Simulation summary

crystal	space group	case	theory	atomic volume [Å3/atom]
Ag1 Cd1 Cu1 Si1 Te4	I-4, tetragonal	+0.8% (001) biaxial strain	r2SCAN	30